Calculated properties

[PBEsol] PtNi3Al4 (#12), Ir_Pt, 1/4 substitution: ΔE_sub = 0.19 eV
[SevenNet-0+D3(BJ) (machine-learned potential)] RbZn4As3 (#123), Sr_Rb, 1/4 substitution: ΔE_sub = -1.05 eV
[PET-MAD-S 1.6 (machine-learned potential)] Si2GeSn (#187), Pb_Sn, 1/8 substitution: ΔE_sub = 0.62 eV
[PET-MAD-S 1.6+D3(BJ) (machine-learned potential)] SiS2, Se substituting for S in a sheet, 1 in 24: ΔE_sub = 0.54 eV
[optB88-vdW] lithium niobite (LiNbO2), N_O, 1/16 substitution (remark: doubtful: it includes the strain energy of another functional's geometry): ΔE_sub = 2.92 eV
[PET-MAD-S 1.6 (machine-learned potential)] MoSeTe (#187), Bi_Se, 1/8 substitution (remark: doubtful: it includes the strain energy of another functional's geometry): ΔE_sub = 1.77 eV
[PBEsol+D3(BJ)] Al5P2As3 (#160), Si_Al (site 3 of 5), 1/15 substitution (remark: doubtful: it includes the strain energy of another functional's geometry): ΔE_sub = 1.48 eV
[PET-OMat-S+D3(BJ) (machine-learned potential)] InGa2As3 (#156), Sn_As (site 5 of 6), 1/18 substitution: ΔE_sub = 1.36 eV
[rVV10] WVSe2Te2 (#187), Sb_Te, 1/8 substitution: ΔE_sub = 0.87 eV
[PET-OMAD-S (machine-learned potential)] Cu2GaScO4 (#164), Si_Ga, 1/4 substitution: ΔE_sub = -0.66 eV
[optB88-vdW] TiSiO4 (titanium orthosilicate) (#5), Zr_Ti, 1/6 substitution (remark: doubtful: it includes the strain energy of another functional's geometry): ΔE_sub = -0.39 eV
[PBE] Pd5CdSe (#123), Mg_Cd, 1/4 substitution: ΔE_sub = -0.96 eV
[RPBE] RbLi2H3 (#164), Mg_Li, 1/8 substitution (remark: doubtful: it includes the strain energy of another functional's geometry): ΔE_sub = 1.07 eV
[PBE] InAl3O6 (#146), Si_Al (site 1 of 3), 1/12 substitution: ΔE_sub = 3.14 eV
[PBE] HfZrMo4 (#216), W_Hf, 1/4 substitution: ΔE_sub = 1.68 eV
[MS2] Hf2S (dihafnium sulfide) (#194), Cl_S, 1/8 substitution (remark: doubtful: it includes the strain energy of another functional's geometry): ΔE_sub = 1.93 eV
[PET-OMat-S (machine-learned potential)] Ga3AlPAs3 (#1), Si_Al, 1/4 substitution: ΔE_sub = 1.14 eV
[r2SCAN] HfZr2TiN4 (#10), Mo_Zr (site 2 of 2), 1/8 substitution: ΔE_sub = 2.93 eV
[MACE-MPA-0 (machine-learned potential)] CoNi3Si4 (#146), Ga_Si (next to 1 Co, 6 Ni and 6 Si), 1/16 substitution: ΔE_sub = 0.10 eV
[PBEsol] TiAl (P-6m2), Sc substituting for Ti, 1 in 18: ΔE_sub = 0.29 eV
[optB86b-vdW] TiPtSe2Te2 (#6), S_Se (next to 1 Pt and 2 Ti), 1/8 substitution (remark: doubtful: it includes the strain energy of another functional's geometry): ΔE_sub = -0.42 eV
[PBEsol] In3PAs2 (#156), C_P, 1/4 substitution: ΔE_sub = 3.29 eV
[LDA] HfZrC2 (R-3m), F substituting for C, 1 in 14 (remark: doubtful: it includes the strain energy of another functional's geometry): ΔE_sub = -3.55 eV
[PBE] beta-silicon nitride (#176), C_N (site 2 of 2), 1/16 substitution: ΔE_sub = 3.35 eV
[MACE-MPA-0 (machine-learned potential)] α-CaAlF5 (C2/c), In substituting for Al, 1 in 4: ΔE_sub = 4.52 eV
[PBEsol] GeSi7 (#115), P_Si (site 4 of 4), -3% biaxial strain in the (001) plane, 1/28 doping: ΔE_sub = 0.05 eV
[PBEsol] ScAlO3 (R32), Zn substituting for Al, 1 in 8: ΔE_sub = 5.83 eV
[PET-OMat-S (machine-learned potential)] Al4SbAs3 (P-43m), Se substituting for Sb, 1 in 4: ΔE_sub = -1.06 eV
[PET-OMat-S (machine-learned potential)] Ta3CN2 (#8), Bi_Ta (6-fold site), 1/18 substitution: ΔE_sub = 7.41 eV
[PBE] YSc2InN4 (I-4m2), Pb substituting for Sc (site 2 of 2), 1 in 8: ΔE_sub = 6.58 eV
[PET-OMat-S (machine-learned potential)] GeSi2 (#156), P_Si (next to 4 Si), 1/16 substitution: ΔE_sub = 0.18 eV
[r2SCAN] In2GaAl2P5 (#8), Si_P (site 3 of 5), 1/15 substitution: ΔE_sub = 2.09 eV